trigonal tellurium [P3121, #152], -2% equibiaxial strain in (0001) by PBE+D4 (remark: doubtful: so small a gap may close between the k-points) => calculated band gap 0.05 eV; vs experimental value: unstrained Te (P3121): band gap 0.33 eV (0 K)
CdPbTe2 [P3m1, #156] by RPBE => calculated band gap 0.93 eV
ordered WS0.75Se1.25 [Pm, #6], under +1.2% shear between [010] and [001] by r²SCAN+rVV10 => calculated band gap 0.91 eV
ordered In0.75Al0.25P0.5As0.5 [Pmm2, #25] by GW (G₀W₀@PBE) => calculated band gap 0.85 eV
InGa2AlO6 [Cm] by GGA-PBE => calculated band gap 2.09 eV
ordered InGa0.5Al0.5O3 [Cm, #8] by HSE06@PBE => calculated band gap 3.13 eV
LuY2Ni3Sb3 [P3m1, #156], +2% [11-20] uniaxial strain, lateral dimensions fixed by r²SCAN => calculated band gap 0.28 eV
BePbSSe [P3m1, #156] by HSE03 => calculated band gap 0.78 eV